DFT results

diamond cubic Si in Fd-3m, Ag on Si's site, charge -1, spin 1, about C3v symmetry, nucleus: Si with 4 Si at 2.35 to 2.36 Å, 6.02 Å from the atom with the most spin, mean of 3 alike by r²SCAN on HSE06 geometries (remark: the ground state is unsure; the isotropic part lacks core polarization) => isotropic ²⁹Si hyperfine coupling a -8.80 MHz, axial ²⁹Si hyperfine coupling b (A∥ = a + 2b) -1.45 MHz
4H-silicon carbide, substitutional B impurity at the C site (B_C), 4H polytype, charge 0, spin 1/2, on the quasi-cubic site of C, about C1 symmetry, nucleus: Si with 3 C at 1.87 to 1.91 Å and 1 B at 1.97 Å, 1.97 Å from the atom with the most spin by r²SCAN on HSE06 geometries (remark: the isotropic part lacks core polarization) => isotropic ²⁹Si hyperfine coupling a -13.0 MHz, axial ²⁹Si hyperfine coupling b (A∥ = a + 2b) -13.3 MHz
β-silicon nitride, substitutional C impurity at the Si site (C_Si), charge -3, spin 1/2, about C1 symmetry, nucleus: Si with 4 N at 1.72 to 1.74 Å, 2.51 Å from the atom with the most spin by HSE (remark: this charge is never the stable one; the isotropic part lacks core polarization) => isotropic ²⁹Si hyperfine coupling a -10.5 MHz, axial ²⁹Si hyperfine coupling b (A∥ = a + 2b) -0.99 MHz
alpha-quartz silica in P3221, no. 154, complex of a H interstitial and a substitutional Sn impurity at the Si site (H_i–Sn_Si), charge 0, spin 1/2, about C1 symmetry, nucleus: Si with 4 O at 1.59 to 1.62 Å, 3.3 Å from the atom with the most spin by r²SCAN on HSE06 geometries (remark: the isotropic part lacks core polarization) => isotropic ²⁹Si hyperfine coupling a -9.48 MHz, axial ²⁹Si hyperfine coupling b (A∥ = a + 2b) -1.49 MHz